DFT results

compound; space group; method; energy of mixing from MoO3 and WO3 in the P21/m structure [meV/atom]
monoclinic MoW3O12; Cm; rev-vdW-DF2; 1.339